With optPBE-vdW, we obtain for CoCuP (F-43m) (on the lattice of CoCuAs) (remark: doubtful) a compression modulus of 66 GPa.

Calculations on ordered Ti₀.₇₅Zr₀.₂₅Ru (#12) with MACE-MPA-0 (machine-learned potential) yield a compression modulus of 204 GPa.